{"formula": "W3Mo", "sg": "R-3m", "xc": "r2SCAN meta-GGA", "remark": "metallic, and in good metals electrons carry most of the heat", "ratio of bulk modulus to shear modulus": 2.03, "vl [km s⁻¹]": 5.50, "transverse elastic wave velocity vt [km s⁻¹]": 3.00, "average acoustic velocity [km s⁻¹]": 3.34, "Debye characteristic temperature [K]": 396, "minimum lattice contribution to the thermal conductivity [W/mK]": 1.0}
{"formula": "Ba2Pd4ZnGa3", "sg": "P-4m2", "xc": "r2SCAN meta-GGA", "shear modulus μ [GPa]": 19.3, "modulus of elasticity in tension [GPa]": 53.4, "Poisson ratio (ν)": 0.38, "mass per unit volume [g/cm^3]": 7.64, "K [GPa]": 75.1, "AU": 1.2}
{"formula": "CaNi4Ga", "sg": "Cmmm", "xc": "r2SCAN meta-GGA", "bulk modulus K [GPa]": 135}
{"formula": "Au3SnBi2", "sg": "Cmcm", "xc": "r2SCAN+rVV10", "Au 5d partial density of states at the Fermi level per eV per Au atom": 0.097, "Sn 5s partial density of states at the Fermi level per eV per Sn atom": 0.071, "Sn 5p partial density of states at the Fermi level per eV per Sn atom": 0.54, "Bi 6s partial density of states at the Fermi level per eV per Bi atom": 0.025, "Bi 6p partial density of states at the Fermi level per eV per Bi atom": 0.54}
{"formula": "GdRu2P2", "sg": "I4/mmm", "xc": "r2SCAN meta-GGA", "bulk modulus K [GPa]": 162}
{"formula": "YAgPb", "sg": "P-62m", "xc": "HSE06 hybrid DFT", "calculated band gap Eg [eV]": 0.00}
{"formula": "AgAlI4", "sg": "I-4", "xc": "r2SCAN+rVV10", "4d-projected electron count per Ag site in the occupied bands": 9.9, "centre of gravity of the occupied Ag 4d states with respect to the top of the valence band [eV]": -2.48, "3p-projected electron count per Al site in the occupied bands": 1.8, "5p-projected electron count per I site in the occupied bands": 5.3, "centre of gravity of the occupied I 5p states with respect to the top of the valence band [eV]": -1.72}
{"formula": "NiIrTe6", "sg": "R-3", "xc": "r2SCAN meta-GGA", "E_form [eV/atom]": -0.11}